First-principles data

GGA-PBEsol predicts that CrVMoN₃ (space group P3m1, trigonal) (remark: doubtful) has an elastic stiffness constant C13 of 232.6 GPa, an elastic stiffness constant C33 of 450.1 GPa, an elastic stiffness constant C44 of 154.6 GPa, a highest spin magnetic moment among all atomic sites of 1.768 μB, a Poisson's ratio (Hill) of 0.303 and a polycrystalline longitudinal sound velocity of 8.216 km s⁻¹. r²SCAN predicts that CdZn₂HgS₄ (space group I4̄, tetragonal) has an average volume per atom of 22.4 Å³ per atom.